We ran PET-OMat-S (machine-learned potential) on TiRu2IrAl2 [Cmmm] and found that its G_VRH is 110.4 GPa, its Hill Young's modulus E_H is 282.2 GPa, its Poisson's ratio (Voigt–Reuss–Hill average) is 0.278, its isotropic aggregate V_P is 6.049 km s⁻¹, its transverse sound velocity v_t of the polycrystalline aggregate is 3.353 km s⁻¹ and its θ_D^el is 461.5 K.
When BaLaNi2Ru2Ge4 [C222] is calculated with MACE-MPA-0 (machine-learned potential), the G_VRH is 32.40 GPa, the Hill Young's modulus E_H is 83.23 GPa, the Poisson's ratio (Voigt–Reuss–Hill average) is 0.284, the isotropic aggregate V_P is 3.792 km s⁻¹, the transverse sound velocity v_t of the polycrystalline aggregate is 2.082 km s⁻¹ and the θ_D^el is 255.9 K.
When Al2CuAgS4 [I-42m, tetragonal] is calculated with PET-OMAD-S (machine-learned potential), the G_VRH is 25.95 GPa, the Hill Young's modulus E_H is 70.26 GPa, the c11 is 101.9 GPa, the c12 is 71.31 GPa, the c13 is 68.04 GPa and the c33 is 101.7 GPa.
When BaZnOSe [P3m1] is calculated with PET-MAD-S 1.6 (machine-learned potential), the G_VRH is 23.42 GPa, the Hill Young's modulus E_H is 61.67 GPa, the c11 is 99.52 GPa, the c12 is 44.79 GPa, the c13 is 37.73 GPa and the c33 is 73.00 GPa.
We ran PBEsol on In2Zn2Ag2Se3S3 [P1, triclinic] (remark: doubtful: it relaxed to a cell whose proportions differ from the given one's by over 8%) and found that its G_VRH is 19.35 GPa, its Hill Young's modulus E_H is 52.51 GPa, its maximum zone-centre vibrational frequency of the computational cell is 330.6 1/cm, its ΔH_mix relative to AgZnInS3 (Cm) and AgZnInSe3 (Cm) is 3.734 meV atom⁻¹, its Poisson's ratio (Voigt–Reuss–Hill average) is 0.357 and its isotropic aggregate V_P is 4.053 km s⁻¹.
We ran PBEsol on WNaCsCl6 [P312, trigonal] and found that its G_VRH is 3.32 GPa, its Hill Young's modulus E_H is 9.11 GPa, its c11 is 16.87 GPa, its c12 is 11.25 GPa, its c13 is 9.09 GPa and its c33 is 15.42 GPa.
When Mn2Ni3Y [P6/mmm, hexagonal] is calculated with MACE-MPA-0 (machine-learned potential), the G_VRH is 71.69 GPa, the Hill Young's modulus E_H is 180.7 GPa, the c11 is 205.4 GPa, the c12 is 59.97 GPa, the c13 is 81.72 GPa and the c33 is 296.6 GPa.
When CdNa2Se2 [P3m1, trigonal] is calculated with PET-OMAD-S (machine-learned potential), the G_VRH is 14.05 GPa, the Hill Young's modulus E_H is 36.16 GPa, the c11 is 55.11 GPa, the c12 is 26.90 GPa, the c13 is 16.84 GPa and the c33 is 34.49 GPa.
When CaMgSe2 [R3m] is calculated with PET-MAD-S 1.6 (machine-learned potential), the G_VRH is 34.35 GPa, the Hill Young's modulus E_H is 85.14 GPa, the energy per atom referenced to the R-3m structure is 77.87 meV atom⁻¹, the Poisson's ratio (Voigt–Reuss–Hill average) is 0.239, the isotropic aggregate V_P is 5.041 km s⁻¹ and the transverse sound velocity v_t of the polycrystalline aggregate is 2.951 km s⁻¹.
When InScTe3 [P21/m, monoclinic] is calculated with PET-MAD-S 1.6+D3(BJ) (machine-learned potential), the G_VRH is 13.34 GPa, the Hill Young's modulus E_H is 34.52 GPa, the Poisson's ratio (Voigt–Reuss–Hill average) is 0.293, the isotropic aggregate V_P is 2.903 km s⁻¹, the transverse sound velocity v_t of the polycrystalline aggregate is 1.570 km s⁻¹ and the θ_D^el is 162.2 K.
We ran MACE-MPA-0 (machine-learned potential) on AgTaHf [P4/nmm, tetragonal] and found that its G_VRH is 42.69 GPa, its Hill Young's modulus E_H is 114.9 GPa, its c11 is 155.1 GPa, its c12 is 115.0 GPa, its c13 is 106.3 GPa and its c33 is 149.8 GPa.
We ran HSE06 on In2Mg6Eu [P4/mmm, tetragonal] and found that its G_VRH is 19.45 GPa, its Hill Young's modulus E_H is 49.59 GPa, its c11 is 61.44 GPa, its c12 is 15.00 GPa, its c13 is 32.39 GPa and its c33 is 48.62 GPa.